SF6 adsorbed on Si(100)-(2×1), with one F on each dimer atom, coverage 0.85 per nm², reacted: split into SF4 (unbound) and 2 × F (on Si), 2 S-F bonds opened
functional: ωB97M-V//r²SCAN+rVV10
remark: not checked against measurements; other products may be lower
ΔE_ads, reactive, from the gas phase (exothermic < 0): -4.41 eV

N_O in amorphous Ga-Zn oxide (Ga:Zn = 1:5), at an O site originally bonded to Zn at 1.88 Å, Zn at 1.90 Å, Ga at 1.98 Å
functional: HSE06
remark: a learned potential made the glass; not checked against measurements, and a related check on crystals missed; one site in one model; includes a lasting rearrangement of the glass
(+/-) CTL above the VBM: 1.96 eV

gas-phase ion-pair formation e⁻ + Au(CNMe) → Au⁺ + CNMe⁻ (as loosely held pieces) + e⁻, CNMe: methyl isocyanide
functional: B2GP-PLYP-D3(BJ)//ωB97X-D3(BJ)
remark: not checked against measurements
reaction threshold energy from thermochemistry at 0 K: 10.43 eV

orthorhombic (Pca2_1) Hf0.5Zr0.5O2(001) ferroelectric capacitor with W(110) electrodes at zero bias, 8 cation planes thick, ordered alloy, at -2% biaxial strain, bcc W strained to fit the film, abrupt single-domain model, polarization counted from cubic fluorite
functional: RPBE on r²SCAN+rVV10 geometries
remark: the same calculation in r2SCAN+rVV10 missed its lab check; includes any change in the interface's bonding
n-type Schottky barrier for P away from the electrode relative to P toward it: -0.21 eV

O vacancy near the interface of an amorphous HfO2 layer on a WSe2 monolayer, 5.0 Å into the amorphous HfO2 from interface 2, at a site bonded to 3 Hf, Fermi level at the VBM of monolayer WSe2, against O2 molecules
functional: r²SCAN+rVV10
remark: one site in one model; the defect moves or rebonds away from this site; a lower structure may be missing; not checked against measurements
E_form(q = +2): 3.44 eV

gas-phase reaction H2O + Si(NH2)4 → NH3 + Si(OH)(NH2)3, second reactant: a molecular model of an amino group; surface modeled: silicon nitride
functional: transition-state theory with Eckart tunneling on ωB97M-V//ωB97X-D3(BJ)
remark: not checked against measurements
high-pressure-limit log₁₀(reaction efficiency per collision) at 100 °C: -14.5
high-pressure-limit log₁₀(reaction efficiency per collision) at 200 °C: -12.4
high-pressure-limit log₁₀(reaction efficiency per collision) at 300 °C: -10.9
high-pressure-limit log₁₀(reaction efficiency per collision) at 400 °C: -9.9

aluminium (Al) in Fm-3m, no. 225, fluorine interstitial, in the lowest form on its migration path
functional: PBEsol
remark: this method missed its lab check
triply degenerate eigenvalue of the elastic dipole tensor (> 0 for dilatation of the crystal): 6.9 eV

the gas-phase dissociation SiH2F(NsBu2) → SiH2(NsBu2) + F
functional: B2GP-PLYP-D3(BJ)//ωB97X-D3(BJ)
remark: not checked against measurements
bond dissociation energy at 0 K: 6.62 eV

gas-phase reaction Sc(N(CH3)2)3 → ScH(N(CH3)2)2 + CH3NCH2
functional: transition-state theory on r²SCAN-D4//PBE0-D3(BJ) with Lindemann falloff
remark: the same calculation in ωB97M-V missed its lab check on main-group rates; the saddle lies below the separated products
log₁₀ k_ub (s⁻¹), upper bound at T = 300 °C and p(N2) = 100 Pa: 1.0

neutral C atom interacting with a neutral Sb atom in vacuum, lowest electronic state found, head-on collision, by centre-of-mass energy
functional: scalar-relativistic PBE0
remark: not checked against measurements
distance of closest approach at 1000 eV: 0.4297 angstrom
distance of closest approach at 3000 eV: 0.2729 angstrom

amorphous In-Ga-Zn-O (In:Ga:Zn = 1:3:6), O atom (of a hydroxyl; neighbours Ga at 1.89 Å (which has 4 O), Zn at 2.00 Å (4 O); H at 0.969 Å; 0.97 Å from the defect) at interstitial H (charge +1; as a hydroxyl; nearest metals Ga at 2.4 Å, Zn at 2.4 Å, Ga at 2.6 Å, In at 2.9 Å and Ga at 3.1 Å), 1 eV broadening, energy scale calibrated to ZnO's measured peak
functional: r²SCAN with half a core hole
remark: not checked against measurements; a learned potential made the glass
peak absorption cross section at the oxygen K edge (1st peak out of 2): 1.10 Mb
X-ray absorption cross-section σ at the 2nd of 2 O K-edge peaks: 1.47 Mb

molybdenum cluster containing 6 atoms on alpha-cristobalite SiO2(101), single silanol density 4.9 per nm², lowest heaped or upright form
functional: r²SCAN+rVV10
remark: may include a change of the surface itself
minimum Mo-Mo interatomic distance in the cluster: 2.19 angstrom
shortest distance to a surface O atom: 2.25 angstrom
Q_Bader of the cluster: 0.23 e
cluster-projected net spin moment, Hirshfeld scheme: 0.0 Bohr magnetons
cluster/support interaction energy with the isolated cluster kept at its adsorbed geometry (positive for attraction): 2.65 eV

reaction HfF4(g) + SiH2Cl2(g) → Hf(SiHCl2)F3(g) + HF(g)
functional: CCSD(T)//ωB97X-D3(BJ)
remark: not checked against measurements
enthalpy of reaction at 298 K: 218.0 kJ mol⁻¹

zirconium disilicide (ZrSi2) in Cmcm, no. 63, aluminum-for-silicon substitution, the 4c Si site whose nearest neighbor is Si at 2.60 Å
functional: PBEsol + defect scattering theory
remark: not checked against measurements
Δρ_0,avg/c in the dilute limit: 3.74 μΩ cm per at.%

a-InGaZnO4, O atom (bonded to 2 Ga and 1 Zn; 3.32 Å from the defect) at an O vacancy (charge +2; the missing O was bonded to 1 Ga and 2 Zn; nearest metals Zn at 2.3 Å, Zn at 3.0 Å, Ga at 3.4 Å, Zn at 3.5 Å and Ga at 3.6 Å)
functional: r2SCAN
remark: such values missed their lab check; a learned potential made the glass; includes a lasting rearrangement of the glass
oxygen-17 quadrupolar coupling C_Q: 4.80 MHz
asymmetry parameter η of the electric field gradient tensor: 0.55

Al5Mo in R-3c, randomly placed Mo vacancies, 6.2 per 100 lattice sites, or 38% of the Mo sites
functional: r²SCAN on PBEsol geometries
estimated relative weight of Al states in the Fermi-level PDOS: 44 %
estimated relative weight of Mo states in the Fermi-level PDOS: 56 %

the gas-phase dissociative ionization e⁻ + ReI5 → ReI4 + I⁺ + 2 e⁻
functional: B2GP-PLYP-D3(BJ)//ωB97X-D3(BJ)
remark: not checked against measurements; includes a large, rough spin-orbit shift
reaction threshold energy from thermochemistry at 0 K: 12.13 eV

gaseous RhOBr⁻, quartet, anion of: bromooxorhodium
functional: B2GP-PLYP-D3(BJ)//ωB97X-D3(BJ)
remark: the doublet is spin-contaminated, so the true gap may differ much
ΔE_elec (doublet − quartet): 0.32 eV

Ca/Ti co-substituted GaN in the layered hexagonal phase, kept flat, with cation-site fractions of 8.33% and 8.33%, respectively, stress-free, one quasi-random Ga40Ca4Ti4N48 cell
functional: r²SCAN+rVV10
CN_eff(N): 3.7
average length of bonds to N: 1.982 angstrom

amorphous Si3N4, reaction Si-N + HCl → Si-Cl + H-N of one molecule with one Si-N bond, mean over 3 typical bonds
functional: r²SCAN+rVV10
remark: this method missed its lab check on reaction energies; a learned potential made the glass; many such bonds gave no path; at some sites the attacked bond doesn't fully break
product-state energy with the free molecule plus empty glass as the zero of energy (negative = more stable): 2.14 eV

carbon (C) in Fd-3m, no. 227, cleavage fracture along a (111) sheet of H_i defects, 18.24 H per nm² or 1 per primitive cell of the plane, neutral cell, cut between atomic planes 1.54 Å apart
functional: r2SCAN
remark: the electronic state may change as the cut opens; the guests by themselves already part the crystal
ideal work of separation (rigid, fully separated): 0.160 J m-2

the reaction Hacac* → acac* + H* on Mo(321), Hacac: acetylacetone (enol), acac: acetylacetonate
functional: r²SCAN+rVV10//rev-vdW-DF2
remark: not checked against measurements
reaction energy for separately adsorbed reactants and products: -1.37 eV

carborundum (SiC) in P63mc, no. 186, Cu substituting for Si at the 30° Si-core basal Shockley partial, 4H polytype, Burgers vector 1/3⟨1-100⟩, line along ⟨11-20⟩, glide plane (0001), core structure: glide set, with its core atoms paired along the line, one defect per 12.3 Å of line
functional: r2SCAN
remark: this method missed its lab check in Si
E_b to the dislocation (E_b > 0 attractive), E_F at midgap, q_core = 0, q_bulk = -1: 2.11 eV
E_b to the dislocation (q = +1, E_b > 0 attractive): 2.96 eV
E_b to the dislocation (q = 0, E_b > 0 attractive): 2.45 eV
E_b to the dislocation (q = -1, E_b > 0 attractive): 2.06 eV
E_b to the dislocation (q = -2, E_b > 0 attractive): 1.19 eV

the gas-phase dissociation Ni(C2Me2)(CO)3 → Ni(CO)3 + MeC≡CMe, C2Me2: 2-butyne
functional: ωB97M-V//ωB97X-D3(BJ)
remark: not checked against measurements
bond dissociation energy at 0 K: 0.53 eV

gas-phase dissociative electron attachment e⁻ + Ta(NtBu)(NEt2) → Ta(NtBu) + NEt2⁻
functional: ωB97M-V//ωB97X-D3(BJ)
remark: not checked against measurements
reaction threshold energy from thermochemistry at 0 K: 3.01 eV

gaseous Ga(py)I3, from the crystal with space group P-1, 2 formula units per primitive cell
functional: rev-vdW-DF2
μ: 8.47 D
harmonic wavenumber of the lowest-frequency vibrational mode: 3 cm-1
mean Ga-I bond length: 2.538 angstrom
mean Ga-N bond length: 2.081 angstrom

reaction W(cyclo[CCHCHCHCHCH])* → W* + cyclo[CCHCHCHCHCH]* on Si-terminated tetragonal WSi2(112)
functional: harmonic transition-state theory on rev-vdW-DF2
remark: this method missed its lab check on barriers; only an estimate, as no saddle converged
log10 of the forward rate constant in s⁻¹ at 200 °C: -7.2
log10 of the forward rate constant in s⁻¹ at 300 °C: -3.5
log10 of the forward rate constant in s⁻¹ at 400 °C: -0.9
300 °C reverse rate constant per site at unit coverages, log10(k/s⁻¹): 10.3

amorphous HfO2 with 6.7×10¹⁴ OH/cm², reaction HfCl4 → HfCl3* + Cl* at a full inhibitor layer of HCOOH (bound by HCOOH + OH* → CHO2* + H2O; 6.7 per nm²), less one molecule per cell,, 1.19 nm² cell, gas at 10 Pa
functional: transition-state theory on HSE06-D3(BJ)//r²SCAN+rVV10
remark: not checked against measurements; from a constrained structure, not a true saddle; one patch of a glass that a learned potential made; other bonds change too; with estimated vibrations
log10 of the reverse rate constant in s⁻¹ at 250 °C: -0.7

the reaction (EtCp)* → cyclo[C(CHCH3)CHCHCHCH]* + H* on Ru/Si-terminated CsCl-type RuSi(110)
functional: RPBE//rev-vdW-DF2
remark: not checked against measurements
reaction energy for separately adsorbed reactants and products: 0.25 eV

polar orthorhombic (Pca21) HfO2 with Sn on 6.25% of the cation sites, (001) film at +2% biaxial strain, one quasi-random Hf30Sn2O64 cell
functional: HSE06 on r²SCAN+rVV10 geometries
remark: not checked against measurements
computed energy gap (counting any defect levels): 5.5 eV

gas-phase ion-pair formation e⁻ + Rh(iPr-amd)(CO) → Rh(CO)⁻ + iPr-amd⁺ (rearranged) + e⁻, iPr-amd: N,N'-diisopropylacetamidinato
functional: B2GP-PLYP-D3(BJ)//ωB97X-D3(BJ)
remark: not checked against measurements
reaction threshold energy from thermochemistry at 0 K: 7.31 eV

disilicon dinitride oxide (Si2N2O) in Cmc21, no. 36, nitrogen–silicon divacancy, charge 0, spin 1/2, about C1 symmetry, nucleus: Si with 2 O at 1.64 to 1.66 Å and 2 N at 1.76 to 1.80 Å, part of the defect, 3.3 Å from the atom with the most spin
functional: r²SCAN on HSE06 geometries
atomic spin population (Voronoi partitioning): -0.001 electrons